Simulation summary

1. monoclinic ordered GeS0.5Te0.5 (No. 8): GLLB-SC computed direct band gap 0.942 eV
2. CuBiBr2I2 (P2/m), at 4.5 GPa: LDA+U electron band mass 0.33 m_e
3. tetragonal Mg5LaY4 (No. 123), uniaxial [100] strain of -1.5%: optB88-vdW volume 27.5 Å³/atom
4. rhombohedral FeAu4 (No. 166): MACE-MPA-0 (machine-learned potential) E_form 0.11 eV atom⁻¹
5. monoclinic RuFe6 (No. 12), uniaxial [010] strain of -1.5%: PBEsol volume 11.4 Å³/atom
6. hexagonal HfLu (No. 187), with the lattice vectors of HfZr: PBE average distance from each atom to its closest neighbor 3.161 Å, average nearest-neighbor distance at the 12-coordinate Lu site 3.189 Å
7. monoclinic Si2CGe (No. 8), -1% (001) biaxial strain: CHGNet 0.3.0 (machine-learned potential) (remark: doubtful: it relaxed to a cell whose proportions differ from the given one's by over 8%) volume 14.7 Å³/atom
8. orthorhombic SnSi2O6 (No. 21), pressure: 2 GPa: LDA electron band mass 0.62 m_e
9. monoclinic ordered LiCl0.75Br0.25 (No. 12): PBEsol volume 17.1 Å³/atom
10. rhombohedral Sc4InAl2N7 (No. 160): PET-OMat-S (machine-learned potential) (remark: without LO-TO splitting) highest Γ-point phonon frequency 670 cm^-1
11. Pb5Zr3Ti2O15 (Cm), +1% uniaxial strain along [100]: PET-OMAD-S (machine-learned potential) volume 13.6 Å³/atom
12. alpha-alane (aluminum trihydride), uniaxial [0001] strain of +1%: r2SCAN (remark: without LO-TO splitting) highest Γ-point phonon frequency 2049 cm^-1
13. rutile (titanium(IV) oxide), pressure: 6 GPa: PBE (remark: doubtful) electron band mass 0.85 m_e; vs measured: TiO2 (anatase, I41/amd) at ambient pressure: electron mass 1 m_e (single crystal)
14. monoclinic iodic anhydride (I2O5) (No. 14), -3% (010) biaxial strain: PBEsol harmonic mean of the directional hole effective masses 2.219 m_e, E_strained − E_unstrained 5.473 meV atom⁻¹, mean in-plane stress (negative in compression) -2.066 GPa
15. monoclinic InGaBSb3 (No. 8): PBE volume 27.5 Å³/atom
16. rhombohedral RbBe2BO3F2 (No. 155), -3.6% biaxial strain in (0001), no Poisson relaxation: PBEsol electron band mass 0.54 m_e